r2SCAN ΔSCF on r2SCAN+rVV10 geometries run on hydroxylated wurtzite ZnO(0001), with 5.6 bridging OH per nm², surface O atom (bonded to H and Zn, and to Ga of the adsorbate; 0.7 Å above the adsorbate-free surface's top heavy atom; one of 2 alike) beside reacted GaMe3 (split into C2H6Ga (on O) and CH3 (on Zn)), coverage 0.92 per nm² (remark: its lab check passed, but had no case like this; the slab has an unscreened polarization field; other products may be lower) finished: O 1s core-level shift from the substrate line (final-state part only) = 1.16 eV